DFT results

According to PBEsol, a (010)-oriented surface of Bi1 Ca1 Rh1 (Pnma, no. 62) (9.3 Å film) has a surface energy of 0.8 J/m².
According to r2SCAN, a (110)-oriented surface of Np1 Se1 (Fm3̄m, no. 225) (10.1 Å film) (remark: doubtful: it includes the strain energy of another functional's geometry) has a surface energy of 0.7 J/m².